alpha-quartz silicon dioxide (P3221, No. 154), S substitutional on O adjacent to a S substitutional on O, energetically preferred configuration in each charge state / HSE06 (remark: depends on the cell's size; not checked against measurements) / formation enthalpy change ΔHf of the defect (q = +2, EF = E_VBM) at -1.5% hydrostatic volumetric strain 43 meV / formation enthalpy change ΔHf of the defect (q = +2, EF = E_VBM) at +1.5% hydrostatic volumetric strain -26 meV / change in defect formation energy at -2% biaxial strain in the (001) plane for charge state +2, with the Fermi level at the VBM 207 meV / change in defect formation energy at +2% biaxial strain in the (001) plane for charge state +2, with the Fermi level at the VBM -108 meV / formation enthalpy change of the defect in charge state +2 with uniaxial loading along [100] to -1% strain, preferred orientation, Fermi energy at the valence-band edge 46 meV / formation enthalpy change of the defect in charge state +2 with uniaxial loading along [100] to +1% strain, preferred orientation, Fermi energy at the valence-band edge -14 meV
monoclinic HfO2 (P21/c), interstitial W, in its lowest form at each charge / HSE06 (remark: not checked against measurements) / formation enthalpy change ΔHf of the defect (q = +2, EF = E_VBM) at -1.5% hydrostatic volumetric strain 256 meV / formation enthalpy change ΔHf of the defect (q = +2, EF = E_VBM) at +1.5% hydrostatic volumetric strain -278 meV / change in defect formation energy at -2% biaxial strain in the (001) plane for charge state +2, with the Fermi level at the VBM 231 meV / change in defect formation energy at +2% biaxial strain in the (001) plane for charge state +2, with the Fermi level at the VBM -330 meV / strain-induced shift in formation energy for charge state q = +2 with EF at the valence band maximum, uniaxial stress along [100], ε = -1% 15 meV / strain-induced shift in formation energy for charge state q = +2 with EF at the valence band maximum, uniaxial stress along [100], ε = +1% -17 meV